DFT (r2SCAN) gives cubic strontium chloride a shear modulus of 15 GPa and a modulus of elasticity in tension of 40 GPa. In experiments on it, the shear modulus is 14.41 GPa (fluorite, 298 K, Hill average of single-crystal constants, Brillouin scattering elastic constants).
DFT (r2SCAN) gives NbVCr (space group Imma, #74) a shear modulus of 82 GPa and a modulus of elasticity in tension of 217 GPa.
DFT (r2SCAN) gives Li3RhAl4 (space group Im-3m, #229) a shear modulus of 62 GPa and a modulus of elasticity in tension of 151 GPa.
DFT (r2SCAN) gives LiBaBO3 (space group P21/c, #14) a shear modulus of 35 GPa and a modulus of elasticity in tension of 91 GPa.
r²SCAN+rVV10 predicts that CaPb2Sb2 (space group R-3m, #166) has a shear modulus of 21 GPa and a modulus of elasticity in tension of 53 GPa.
r²SCAN+rVV10 predicts that HfSbTe (space group Immm) has a shear modulus of 56 GPa and a modulus of elasticity in tension of 139 GPa.
DFT (r2SCAN) predicts that Fe7Al (space group Im-3m, #229) has a shear modulus of 88 GPa and a modulus of elasticity in tension of 225 GPa.
DFT (r2SCAN) predicts that YV2Ga4 (space group I4/mmm, #139) has a shear modulus of 71 GPa and a modulus of elasticity in tension of 174 GPa.
DFT (r2SCAN) gives niningerite (magnesium sulfide) a shear modulus of 58 GPa and a modulus of elasticity in tension of 139 GPa.
DFT (r2SCAN) predicts that YTh2B6C3 (space group P6/mmm, #191) has a shear modulus of 137 GPa and a modulus of elasticity in tension of 328 GPa.
DFT (r2SCAN) gives MgCoNi (space group Amm2) a shear modulus of 61 GPa and a modulus of elasticity in tension of 159 GPa.
r²SCAN+rVV10 predicts that Sn5Se6 (space group C2/m, #12) has a shear modulus of 19 GPa and a modulus of elasticity in tension of 48 GPa.
r²SCAN+rVV10 gives actinium phosphide (space group P63/mmc, #194) a shear modulus of 13 GPa and a modulus of elasticity in tension of 36 GPa.
DFT (PBEsol) gives A15 Ti3Ir (space group Pm-3n) a shear modulus of 12 GPa and a modulus of elasticity in tension of 36 GPa.
DFT (r2SCAN) gives Nb3Be2 (space group P4/mbm, #127) a shear modulus of 78 GPa and a modulus of elasticity in tension of 203 GPa.
DFT (r2SCAN) gives Dy4CoCd (space group F-43m) a shear modulus of 27 GPa and a modulus of elasticity in tension of 70 GPa.